First-principles data

Sc₂TiO₅ (Cmcm, No. 63), element: O | harmonic phonons in HSE06 (as a correction to r2SCAN's) | per-axis RMS thermal displacement of O atoms at 0 K from HSE06 0.0555 Å | per-axis RMS thermal displacement of O atoms at 298 K from HSE06 0.079 Å